Simulation summary

Task: estimate the r²SCAN+rVV10 result for the etch step F2(g) → F (on a further Si) + F (on its neighbour Ge and the site's own Ge), with the surface's Ge-Ge (the named bond) parted (the first reaction of F2 near the Ge-Ge back bond of (*Ge)2(*SiH)GeH) on Si0.5Ge0.5(100)-2×1 capped with one H per dimer atom (1.22 nm² supercell) (remark: one random arrangement of the alloy).
Answer: ZPE(product) − ZPE(separated reactants) 0.05 eV

Task: estimate the r²SCAN+rVV10 result for the reaction SiH3(NiPr2) → SiH3* + NiPr2* (dissociative adsorption) on (0001) face of ruthenium with 0.25 monolayer of atomic oxygen in a (2×2) superstructure on threefold hcp sites (1.01 nm² supercell) (remark: other bonds change too).
Answer: ZPE contribution to the overall reaction energy, from the separated reactants to the product -0.12 eV